Computed values

Q: What does DFT-HSE06 give for Pb2IBr2Cl [#31]?
A: The theoretical band gap E_g is 3.53 eV.

Q: What does r2SCAN+rVV10 give for LuYTe6 [#38]?
A: The theoretical band gap E_g is 0.00 eV.

Q: What does DFT-HSE06 give for Be4AlAsSe4 [#82]?
A: The theoretical band gap E_g is 2.78 eV.

Q: What does vdW-DF3-opt2 give for Bi2CdZnO6 [R3]?
A: The theoretical band gap E_g is 0.80 eV.

Task: estimate the r2SCAN+rVV10 result for LaAu5 [#216].
Answer: theoretical band gap E_g 0.00 eV

Task: estimate the DFT-r2SCAN result for Al2UO6 [#136].
Answer: theoretical band gap E_g 1.83 eV

Task: estimate the DFT-PBE result for BaZnP [#194].
Answer: theoretical band gap E_g 0.00 eV

Q: What does DD-r2SCANH with spin-orbit coupling give for germanium(II) fluoride [#19]?
A: The theoretical band gap E_g is 6.88 eV.